{"formula": "tetragonal Sr3Au2O4Cl2", "sg": "I4/mmm", "xc": "DFT (r2SCAN)", "smallest principal plasma frequency ħω_p [eV]": 0.02, "fraction of incident solar radiation absorbed by a flat surface [%]": 61, "localised surface plasmon Q factor (−ε1/ε2) for 633 nm light": 0.00, "reflectivity at 633 nm [%]": 11, "light transmittance τv of a layer of thickness 10 nm under daylight illumination [%]": 84}
{"formula": "Al2PBr3", "sg": "P21/m", "xc": "hybrid DFT (HSE06)", "calculated energy gap [eV]": 3.04}
{"formula": "orthorhombic sodium calcium scandium oxide NaCa2ScO4", "sg": "Cmmm", "xc": "r2SCAN+rVV10", "net spin moment [Bohr magnetons per atom]": 0.00}
{"formula": "tetragonal CdSnSiSe4", "sg": "I-4", "xc": "r2SCAN+rVV10", "average volume per atom [Å³ per atom]": 25.6}
{"formula": "tetragonal HgCdSiSe4", "sg": "I-4", "xc": "DFT (r2SCAN)", "clamped-ion permittivity ε∞ computed with the r2SCAN functional": 7.49}
{"formula": "CsN3", "sg": "C2/m", "xc": "r2SCAN+rVV10", "net spin moment [Bohr magnetons per atom]": 0.00}
{"formula": "trigonal magnesium zinc phosphide MgZn2P2", "sg": "P-3m1", "xc": "DFT (r2SCAN)", "total (electronic + ionic) dielectric constant": 25.4}
{"formula": "P2-NaCoO2", "sg": "P63/mmc", "xc": "r2SCAN+U", "net spin moment [Bohr magnetons per atom]": 0.00}
{"formula": "CsV3O6(SeO3)(TeO3)", "sg": "P63", "xc": "DFT (r2SCAN)", "average volume per atom [Å³ per atom]": 14.5}
{"formula": "cubic CaSiF6", "sg": "Fm-3m", "xc": "DFT (r2SCAN)", "calculated energy gap [eV]": 8.33}
{"formula": "rhombohedral Mg9Se8Br2", "sg": "R-3m", "xc": "DD-RSH-CAM with spin-orbit coupling", "calculated energy gap [eV]": 3.24}
{"formula": "tetragonal potassium gold selenide KAuSe2", "sg": "P4/mbm", "xc": "hybrid DFT (HSE06)", "calculated energy gap [eV]": 1.59}
{"formula": "Mg2SnGeP4", "sg": "I-42m", "xc": "DFT (r2SCAN)", "average volume per atom [Å³ per atom]": 23.4}
{"formula": "orthorhombic AgBiSBr2", "sg": "Cmcm", "xc": "mBJ", "calculated mBJ band gap [eV]": 1.11}
{"formula": "Li4H3", "sg": "P-3m1", "xc": "r2SCAN, for the best-conducting or the mean polarisation", "threshold energy for interband transitions to give ε″ = 1 (most conductive or averaged polarisation) [eV]": 4.66, "first plasmon energy Ep (best-conducting or mean polarisation) [eV]": 2.08}
{"formula": "orthorhombic thallium indium chloride TlIn2Cl3", "sg": "Cmcm", "xc": "vdW-DF-cx", "average volume per atom [Å³ per atom]": 28.5}